Computed values

chalcopyrite SnZnN$_2$ in I-42d (temp. 600 K) was studied in DFT-r2SCAN, where its 100 × F$_{cubic}$/F$_{harmonic}$ at classical thermal displacements equals 23, its percent 4-phonon contribution to τ⁻¹ of heat-carrying phonons equals 13 and its percentage contribution of tunneling to thermal conductivity equals 2.
Within DFT-r2SCAN, InAuS$_2$ in P6$_3$/mmc (temp. 600 K) is found to have a 100 × F$_{cubic}$/F$_{harmonic}$ at classical thermal displacements of 28, a percent 4-phonon contribution to τ⁻¹ of heat-carrying phonons of 19 and a percentage contribution of tunneling to thermal conductivity of 4.
Nb$_3$TaLi$_4$O$_{12}$ in R3 (temp. 300 K) was studied in DFT-r2SCAN, where its 100 × F$_{cubic}$/F$_{harmonic}$ at classical thermal displacements equals 16, its percent 4-phonon contribution to τ⁻¹ of heat-carrying phonons equals 6 and its percentage contribution of tunneling to thermal conductivity equals 17.
Within DFT-r2SCAN, Ta$_4$N$_5$ in I4/m (temp. 300 K) is found to have a 100 × F$_{cubic}$/F$_{harmonic}$ at classical thermal displacements of 13, a percent 4-phonon contribution to τ⁻¹ of heat-carrying phonons of 9 and a percentage contribution of tunneling to thermal conductivity of 1.
Within DFT-r2SCAN, ZnYSbO in P4/nmm (temp. 300 K) is found to have a 100 × F$_{cubic}$/F$_{harmonic}$ at classical thermal displacements of 19, a percent 4-phonon contribution to τ⁻¹ of heat-carrying phonons of 13 and a percentage contribution of tunneling to thermal conductivity of 6.
Within r2SCAN+U, beta-CrPO$_4$ (temp. 300 K) is found to have a 100 × F$_{cubic}$/F$_{harmonic}$ at classical thermal displacements of 12, a percent 4-phonon contribution to τ⁻¹ of heat-carrying phonons of 3 and a percentage contribution of tunneling to thermal conductivity of 1.
Within DFT-r2SCAN, monoclinic Pt$_3$Si (temp. 600 K) is found to have a 100 × F$_{cubic}$/F$_{harmonic}$ at classical thermal displacements of 28, a percent 4-phonon contribution to τ⁻¹ of heat-carrying phonons of 12 and a percentage contribution of tunneling to thermal conductivity of 18.
Within DFT-r2SCAN, SnSr$_2$ in Pnma (temp. 300 K) is found to have a 100 × F$_{cubic}$/F$_{harmonic}$ at classical thermal displacements of 19, a percent 4-phonon contribution to τ⁻¹ of heat-carrying phonons of 9 and a percentage contribution of tunneling to thermal conductivity of 12.
GaIrTiMg in F-43m (temp. 300 K) was studied in DFT-r2SCAN, where its 100 × F$_{cubic}$/F$_{harmonic}$ at classical thermal displacements equals 16, its percent 4-phonon contribution to τ⁻¹ of heat-carrying phonons equals 17 and its percentage contribution of tunneling to thermal conductivity equals 7.
Within r2SCAN+rVV10, Mg$_3$Sb$_2$ in P-3m1 (temp. 300 K) is found to have a 100 × F$_{cubic}$/F$_{harmonic}$ at classical thermal displacements of 23, a percent 4-phonon contribution to τ⁻¹ of heat-carrying phonons of 13 and a percentage contribution of tunneling to thermal conductivity of 9.
Within DFT-r2SCAN, Al$_{12}$CaSi$_4$O$_{27}$ in P-3 (temp. 300 K) is found to have a 100 × F$_{cubic}$/F$_{harmonic}$ at classical thermal displacements of 11, a percent 4-phonon contribution to τ⁻¹ of heat-carrying phonons of 4 and a percentage contribution of tunneling to thermal conductivity of 11.
BeLuLa$_3$S$_7$ in P6$_3$ (temp. 600 K) was studied in DFT-r2SCAN, where its 100 × F$_{cubic}$/F$_{harmonic}$ at classical thermal displacements equals 25, its percent 4-phonon contribution to τ⁻¹ of heat-carrying phonons equals 9 and its percentage contribution of tunneling to thermal conductivity equals 25.
Ti$_2$Zn$_2$CaO$_7$ in Imm2 (temp. 600 K) was studied in DFT-r2SCAN, where its 100 × F$_{cubic}$/F$_{harmonic}$ at classical thermal displacements equals 23, its percent 4-phonon contribution to τ⁻¹ of heat-carrying phonons equals 12 and its percentage contribution of tunneling to thermal conductivity equals 25.
Within r2SCAN+rVV10, In$_4$As$_3$P in Pmm2 (temp. 300 K) is found to have a 100 × F$_{cubic}$/F$_{harmonic}$ at classical thermal displacements of 18, a percent 4-phonon contribution to τ⁻¹ of heat-carrying phonons of 29 and a percentage contribution of tunneling to thermal conductivity of 0.00.
Within DFT-r2SCAN, Pd$_3$As$_2$O$_8$ in P-1 (temp. 300 K) is found to have a 100 × F$_{cubic}$/F$_{harmonic}$ at classical thermal displacements of 17, a percent 4-phonon contribution to τ⁻¹ of heat-carrying phonons of 15 and a percentage contribution of tunneling to thermal conductivity of 2.
Cu2Cr3HfSe8 in R-3m (at 600 K) was studied in DFT-r2SCAN, where its 100 × F$_{cubic}$/F$_{harmonic}$ at classical thermal displacements equals 28, its percent 4-phonon contribution to τ⁻¹ of heat-carrying phonons equals 16 and its percentage contribution of tunneling to thermal conductivity equals 9.
BeP$_2$ in C2/c (temp. 300 K) was studied in DFT-r2SCAN, where its 100 × F$_{cubic}$/F$_{harmonic}$ at classical thermal displacements equals 13, its percent 4-phonon contribution to τ⁻¹ of heat-carrying phonons equals 5 and its percentage contribution of tunneling to thermal conductivity equals 0.00.
MnZn$_2$SbO$_6$ in P1 (temp. 600 K) was studied in r2SCAN+U, where its 100 × F$_{cubic}$/F$_{harmonic}$ at classical thermal displacements equals 21, its percent 4-phonon contribution to τ⁻¹ of heat-carrying phonons equals 17 and its percentage contribution of tunneling to thermal conductivity equals 23.
SiSe$_2$ in P2$_1$/c (temp. 300 K) was studied in r2SCAN+rVV10, where its 100 × F$_{cubic}$/F$_{harmonic}$ at classical thermal displacements equals 16, its percent 4-phonon contribution to τ⁻¹ of heat-carrying phonons equals 10 and its percentage contribution of tunneling to thermal conductivity equals 3.
Within DFT-r2SCAN, Sn$_2$PtFeTa$_2$ in I-42d (temp. 600 K) is found to have a 100 × F$_{cubic}$/F$_{harmonic}$ at classical thermal displacements of 17, a percent 4-phonon contribution to τ⁻¹ of heat-carrying phonons of 5 and a percentage contribution of tunneling to thermal conductivity of 4.
Within DFT-r2SCAN, Li2ThP2 in P-3m1 (at 600 K) is found to have a 100 × F$_{cubic}$/F$_{harmonic}$ at classical thermal displacements of 25, a percent 4-phonon contribution to τ⁻¹ of heat-carrying phonons of 8 and a percentage contribution of tunneling to thermal conductivity of 5.
monazite-type LaAsO$_4$ (temp. 300 K) was studied in DFT-r2SCAN, where its 100 × F$_{cubic}$/F$_{harmonic}$ at classical thermal displacements equals 16, its percent 4-phonon contribution to τ⁻¹ of heat-carrying phonons equals 10 and its percentage contribution of tunneling to thermal conductivity equals 14.
Nb$_2$Cs$_5$S$_4$Cl$_9$ in Immm (temp. 300 K) was studied in r2SCAN+rVV10, where its 100 × F$_{cubic}$/F$_{harmonic}$ at classical thermal displacements equals 20, its percent 4-phonon contribution to τ⁻¹ of heat-carrying phonons equals 11 and its percentage contribution of tunneling to thermal conductivity equals 15.
RhAsSe in P2$_1$3 (temp. 600 K) was studied in DFT-r2SCAN, where its 100 × F$_{cubic}$/F$_{harmonic}$ at classical thermal displacements equals 16, its percent 4-phonon contribution to τ⁻¹ of heat-carrying phonons equals 9 and its percentage contribution of tunneling to thermal conductivity equals 1.